## HfWTi2O8 [No. 25]
PBEsol results
remark: without LO-TO splitting
ω_max(Γ): 947 cm-1